{"formula": "AlN(10-10) with OH and H coadsorbed one per site on all first-layer Al and N atoms respectively", "case": "loss peak (mostly the O-H stretch of weakly hydrogen-bonded OH bonded to Al) in the infrared difference spectrum (after less before, reacting groups only, field normal to the surface, 20 cm-1 line width) of the step O-H* + SiMe3(NMe2) → O-SiMe3* + HNMe2, 0.9 nm² supercell", "xc": "r²SCAN+rVV10", "remark": "not checked against measurements; the product may have lower forms", "IR int. loss (normalized per cell, height-matched single line) [km/mol]": 42}
{"formula": "OH-terminated α-Al2O3(0001) with 15.3 bridging OH nm⁻²", "case": "loss peak (mostly the O-H stretch of hydrogen-bonded OH bonded to two Al; the higher in wavenumber of 2 such) in the infrared difference spectrum (after less before, reacting groups only, field normal to the surface, 20 cm-1 line width) of the step O-H* + O-Hf(OH)3* → (O)2Hf(OH)2* + H2O (earlier: HfCl4 binds at O-H and loses Cl as HCl, then H2O replaces the grafted group's Cl with OH, releasing HCl (three times)), 1.4 nm² supercell", "xc": "r²SCAN+rVV10", "remark": "not checked against measurements; the product may have lower forms", "IR int. loss (normalized per cell, height-matched single line) [km/mol]": 99}
{"formula": "α-cristobalite SiO2(101) with 4.9 single silanols per nm²", "case": "loss peak (mostly the O-H stretch of weakly hydrogen-bonded OH bonded to Si) in the infrared difference spectrum (after less before, reacting groups only, field normal to the surface, 20 cm-1 line width) of the step Mg-O-H* + HfCl4 → Mg-O-HfCl3* + HCl (earlier: MgCp2 binds at O-H and loses Cp as CpH, then H2O replaces the grafted group's Cp with OH, releasing CpH), 1.6 nm² cell", "xc": "r²SCAN+rVV10", "remark": "not checked against measurements; other bonds also changed, which the equation doesn't show; the product may have lower forms", "IR int. loss (normalized per cell, height-matched single line) [km/mol]": 10}
{"formula": "H-covered Al0.25Ga0.75N(0001)", "case": "loss peak (mostly the Ga-H stretch of GaH bonded to three N) in the infrared difference spectrum (after less before, reacting groups only, field normal to the surface, 20 cm-1 line width) of the step H* + H* → H2(g) (at two neighbouring top atoms (Ga-H and Ga-H); with H on three top atoms in four), 1.0 nm² supercell", "xc": "r²SCAN+rVV10", "remark": "not checked against measurements; the product may have lower forms", "IR int. loss (normalized per cell, height-matched single line) [km/mol]": 50}
{"formula": "bare Ir(111)", "case": "loss peak (mostly the O-H stretch of OH bonded to two Ir) in the infrared difference spectrum (after less before, reacting groups only, field normal to the surface, 20 cm-1 line width) of the step OH* → O* + H* (earlier: OH is adsorbed alone), 1.0 nm² cell", "xc": "r²SCAN+rVV10", "remark": "not checked against measurements; the product may have lower forms", "IR int. loss (normalized per cell, height-matched single line) [km/mol]": 7.5}
{"formula": "SH/H-terminated Ge(100)-(2×1) (one of each per dimer, all SH on the same side of the dimer row)", "case": "loss peak (mostly the Ge-H stretch of GeH bonded to three Ge; the lower in wavenumber of 2 such) in the infrared difference spectrum (after less before, reacting groups only, field normal to the surface, 20 cm-1 line width) of the step S-H* + HfCl4 → S-HfCl3* + HCl, 1.3 nm² supercell", "xc": "r²SCAN+rVV10", "remark": "not checked against measurements; the product may have lower forms", "IR int. loss (normalized per cell, height-matched single line) [km/mol]": 12}